Computed values

ωB97M-V/C-PCM//B3LYP-D4 gives Si–O bond cleavage in Si(OH)3-OSiH3 (a cluster model of SiO2) by HCl in aqueous solution (3 more waters included explicitly, 1 mol dm⁻³ etchant with its components already associated, proceeds associatively) (remark: this method missed its lab check; the change with temperature is unreliable) a log10 of the pseudo-first-order Eyring rate constant per bond in s⁻¹ at 80 °C and 1 mol/L preassociated etchant of -1.0.
r²SCAN predicts that an O atom (neighbours Ga at 1.83 Å (which has 4 O), Zn at 1.96 Å (4 O), In at 2.11 Å (3 O); 1.76 Å from the defect) at an O vacancy (charge +1; the missing O was bonded to 1 In, 1 Ga and 2 Zn; nearest metals Zn at 2.1 Å, Ga at 2.2 Å, In at 2.4 Å, Zn at 2.9 Å and Zn at 2.9 Å) in reduced-density amorphous InGaZnO4 (ρ = 4.75 g cm⁻³) (remark: a learned potential made the glass; this form is never the stable one in HSE06) has a spin-up minus spin-down s-electron count in the atomic PAW sphere of 0.008 electrons and an atomic p spin population (PAW sphere) of 0.056 electrons.
r2SCAN+rVV10 predicts that the etch step (*Si)SiCl3 + *Si-Cl → *Si-*Si + SiCl4(g), where the two that stay were already bonded before the step (SiCl4 leaving, with a neighbour's Cl; once the site has reacted with 2 HCl) on Si(111) covered by 1 ML Cl (one per top Si atom) (1.15 nm² slab cell) (remark: this method missed its lab check on barriers; a better way to the gas may need less; includes the strain of a crowded layer) has an overall barrier including desorption (largest rise from any state to a later one) of 0.56 eV.
r2SCAN+rVV10 predicts that rutile-phase TiO2 with 1 substitutional Hf on the Ti sublattice per 8-formula-unit supercell ((110)-oriented film, in-plane lattice fixed to that of MoO2, space group Cm (No. 8), axes as in undistorted rutile, chosen so that a ≤ b) (remark: not checked against measurements; for one orientation of the dopants) has a lattice constant a of 4.776 angstrom, a unit-cell dimension b of 4.776 angstrom, a lattice constant c of 2.781 angstrom, a volume per f.u. of 31.69 Å^3 and a largest cell-angle deviation Δθ_max from 90° of 2.3 deg.
harmonic transition-state theory on rev-vdW-DF2 predicts that the CH2C(N)CHO* + O* → CH2C(N)CO* + OH* step on the (111) surface of Cu (remark: this method missed its lab check on barriers) has a log10 of the forward rate constant in site⁻¹ s⁻¹ at 200 °C and unit coverages of 1.5, a log10 of the forward rate constant in site⁻¹ s⁻¹ at 300 °C and unit coverages of 3.7, a log10 of the forward rate constant in site⁻¹ s⁻¹ at 400 °C and unit coverages of 5.2 and a lg(k_rev/s⁻¹) at 300 °C, site-normalised, unit coverages of 5.3.
transition-state theory on rev-vdW-DF2//r2SCAN+rVV10 predicts that the reaction O-H* + MoO2Cl2 → O-MoO2Cl* + HCl at a full inhibitor layer of pinacolborane (bound by HBpin + H* → BC6H12O2* + H2; 2.8 per nm²), less one molecule per cell, on amorphous SiO2 with 4.1 OH per nm² (1.45 nm² cell, gas at 10 Pa) (remark: not checked against measurements; one patch of a glass that a learned potential made; the slab has a lower form; with estimated vibrations) has a log10(net TOF / s⁻¹) at 250 °C, without competing reactions of -2.4, a log10(net TOF / s⁻¹) at 400 °C, without competing reactions of -2.1 and a log10(net TOF / s⁻¹) at 550 °C, without competing reactions of -1.8.
PBEsol gives the point defect Nb_Mo in bcc molybdenum (remark: this method missed its lab check) a ΔE_f at a hydrostatic volume change ΔV/V_0 = -1.5% of 50 meV, a ΔE_f at a hydrostatic volume change ΔV/V_0 = +1.5% of -50 meV, a strain-induced change in formation energy, (110) biaxial strain of -2% of 74 meV, a strain-induced change in formation energy, (110) biaxial strain of +2% of -70 meV, a ΔE^f (σ ∥ [100], ε = -1%) of 17 meV and a ΔE^f (σ ∥ [100], ε = +1%) of -16 meV.
DD-r2SCAN predicts that the point defect Ir_i in monoclinic hafnium dioxide (N↑ − N↓ equivalent to 1 μB at q = 0 and 0 μB at q = -1, higher-lying local minimum at q = 0) (remark: one charge is never the lowest (negative U); such values missed their lab check) has a vertical emission energy for radiative electron capture at charge state 0 of 1.48 eV and a vertical excitation energy from the defect level to the CBM, initial charge state -1 of 3.74 eV.
r2SCAN+rVV10 predicts that the tetragonal polymorph of Hf0.5Zr0.5O2 (P42/nmc) with 6.25% of its cation sites taken by Al and 3.12% by W (zero external stress, random alloy modelled by one Zr15Hf14Al2WO64 SQS) (remark: the tetragonal cell is distorted, and is tetragonal only on average) has a volume per cation of 33.37 Å^3.
r2SCAN+rVV10 gives bis(N,N'-diisopropylacetamidinato)cobalt adsorbed on hydroxylated α-Al2O3(0001), with 15.3 bridging OH per nm² (intact molecule, surface coverage 0.73 nm^-2) an adsorbate charge state from Bader charge analysis (net charge, electron gain negative) of 0.02 e, a vacuum energy level shift on adsorption of -0.31 eV and an absolute net spin population of the adsorbate from Hirshfeld analysis of 2.96 μ_B.
HSE06 predicts that the Σ59 (553)[1-10] symmetric tilt grain boundary in diamond-cubic Ge (remark: not checked against measurements; may depend on the cell's size) has a work of separation, W_sep of 2.10 J/m^2.
RPBE on rescaled PBEsol geometries predicts that the A step (close-packed, with a square microfacet) on the N-ended (111) surface of TiN in Fm-3m (unreconstructed, one layer high, from the vicinal (113) surface with terraces 4.3 Å wide, second lowest-energy edge termination in PBEsol at midway chemical potentials, whose least coordinated atom is Ti with 3 neighbours, with 1.3 fewer N atoms per period than the crystal and its terraces would have) (remark: such dipoles came out smaller than the few measured ones) has a step dipole moment per repeat unit (positive when it reduces the work function) of 1.449 D.